First-principles data

| Crystal | Symmetry | System | Theory | Remark | Surface energy σ [J m-2] | expt. |
|---|---|---|---|---|---|---|
| rutile SnO2 | P42/mnm | (100) surface, 7.3 Å film | r2SCAN | - | 1.48 | - |
| (010)-oriented Ta$_2$O$_5$ surface | Pmmn, #59 | d$_{slab}$ = 13.1 Å | PBE | - | 0.60 | - |
| WMoC | P21/c | (001) surface, 12.1 Å film | PET-MAD-S 1.6 (machine-learned potential) | - | 3.30 | - |
| (100)-oriented α-PbO2-type TiO$_2$ surface | - | d$_{slab}$ = 4.6 Å | PBE | - | 0.99 | TiO2 (rutile, P42/mnm): mean surface energy = 2.2 J/m² (calorimetry) |
| (100)-oriented Mo$_3$Ag$_2$ surface | C2/m, #12 | d$_{slab}$ = 20.4 Å | rev-vdW-DF2 | doubtful: it includes the strain energy of another functional's geometry | 2.81 | - |
| (010)-oriented HfWO$_4$ surface | Cmmm, #65 | d$_{slab}$ = 3.5 Å | PBEsol | - | 1.23 | - |
| (11$\bar{2}$0)-oriented TiMoC surface | P3m1, #156 | d$_{slab}$ = 7.5 Å | PBE | - | 2.95 | - |
| (11$\bar{2}$0)-oriented CuPt-ordered Ga$_2$PAs surface | - | d$_{slab}$ = 3.9 Å | SevenNet-0+D3(BJ) (machine-learned potential) | - | 0.76 | - |
| (100)-oriented AgIn surface | C2/m, #12 | d$_{slab}$ = 7.2 Å | WC | doubtful: it includes the strain energy of another functional's geometry | 0.75 | - |
| (100)-oriented PtNiSi$_2$ surface | Pmn2$_1$, #31 | d$_{slab}$ = 7.0 Å | r²SCAN+rVV10 | doubtful: it includes the strain energy of another functional's geometry | 1.99 | - |
| (100)-oriented orthorhombic PtSi surface | Pnma, #62 | d$_{slab}$ = 5.6 Å | PET-OMAD-S (machine-learned potential) | - | 1.63 | - |
| (010)-oriented FeB-type TiSi surface | - | d$_{slab}$ = 9.1 Å | PBE | - | 1.91 | - |
| (11$\bar{2}$0)-oriented GaAlP$_2$ surface | P3m1, #156 | d$_{slab}$ = 3.9 Å | PBE | - | 0.61 | - |
| (100)-oriented AlB$_2$N$_2$P surface | Imm2, #44 | d$_{slab}$ = 8.0 Å | PBEsol | - | 0.75 | - |
| (10$\bar{1}$0)-oriented δ′-NbN surface | P6$_3$/mmc, #194 | d$_{slab}$ = 7.7 Å | PET-OMat-S (machine-learned potential) | - | 1.73 | - |
| (100)-oriented Au$_3$CuSn$_4$ surface | C2/m, #12 | d$_{slab}$ = 5.4 Å | PET-OMAD-S (machine-learned potential) | - | 0.97 | - |
| (110)-oriented CdIn surface | P4/nmm, #129 | d$_{slab}$ = 6.7 Å | PBEsol | - | 0.54 | - |
| (100)-oriented chalcostibite CuSbS$_2$ surface | - | d$_{slab}$ = 12.0 Å | r2SCAN | - | 0.48 | - |
| (11$\bar{2}$0)-oriented KGdO$_2$ surface | R$\bar{3}$m, #166 | d$_{slab}$ = 3.5 Å | PET-OMat-S (machine-learned potential) | - | 0.73 | - |
| lautite (CuAsS) | - | (100) slab, d$_{slab}$ = 5.7 Å | r2SCAN | doubtful: it includes the strain energy of another functional's geometry | 0.44 | - |
| (001)-oriented MgTa$_2$O$_6$ surface | P4$_2$/mnm, #136 | d$_{slab}$ = 9.2 Å | LDA | doubtful: it includes the strain energy of another functional's geometry | 2.46 | - |
| (11$\bar{2}$0)-oriented HoScSb$_2$ surface | R$\bar{3}$m, #166 | d$_{slab}$ = 4.2 Å | MACE-MPA-0 (machine-learned potential) | - | 0.86 | - |
| (10$\bar{1}$0)-oriented TiCrP surface | P$\bar{6}$2m, #189 | d$_{slab}$ = 11.1 Å | LDA | doubtful: it includes the strain energy of another functional's geometry | 3.12 | - |
| (11$\bar{2}$0)-oriented La$_2$O$_2$Se surface | P$\bar{3}$m1, #164 | d$_{slab}$ = 6.1 Å | PBE+D3(BJ) | doubtful: it includes the strain energy of another functional's geometry | 1.11 | - |